DFT results

When MnO (manganese oxide) (R-3m, rhombohedral) is calculated with WC+U, the net magnetic moment is 0.00 μB/atom.
We ran vdW-DF-cx on GeSi2 (Cm) (at 6 GPa) (remark: doubtful: the gap is so narrow that the bands may be inverted) and found that its hole mass (harmonic mean over directions) is 0.216 m_e.
When ScSi2TaO8 (I-4m2, tetragonal) (-2% axial strain in the [001] direction) is calculated with DFT-HSE06, the calculated smallest direct gap is 5.485 eV.
We ran r²SCAN+D4 on CuInI4 (copper indium iodide) (P2/m, monoclinic) and found that its volume is 33.7 Å³/atom.
We ran PET-OMat-S (machine-learned potential) on Ag2In2Bi intermetallic (P3m1, trigonal) (remark: without LO-TO splitting) and found that its highest zone-center phonon frequency is 122 cm-1.
We ran DFT-PBE on Co4GaGe3 (cobalt gallium germanide) (Pmc21, orthorhombic) (at 3 GPa) and found that its longest distance from Ga to its first shell of neighbours is 2.945 Å and its change in volume is -1.980 %.
We ran WC on ordered Mg0.5Zn0.5O (P3m1, trigonal) ((0001) biaxial strain, ε = -2.25%) and found that its volume is 11.6 Å³/atom.
We ran DFT-PBE on ScBN2 (P4/mmm, tetragonal) and found that its elastic constant C33 is 326.3 GPa and its elastic constant C44 is 111.9 GPa.
We ran DFT (LDA) on Ir2NiSi6 (iridium nickel silicide) (P-3m1, trigonal) and found that its formation energy is -0.52 eV/atom.
When Sn4Ge5C (R3m, rhombohedral) is calculated with DFT-PBEsol, the density of states within about 0.2 eV of the Fermi level is 0.201 states/eV per atom.
When Ca2ZnF6 (calcium zinc fluoride) (Immm, orthorhombic) is calculated with PBE+D3(BJ), the formation energy is -3.48 eV/atom.
When In9Al2GaTe3Se9 (P31m, trigonal) (+2% biaxial strain in (0001), no Poisson relaxation) is calculated with r²SCAN+D3(BJ)-ATM, the calculated smallest direct gap is 0.635 eV.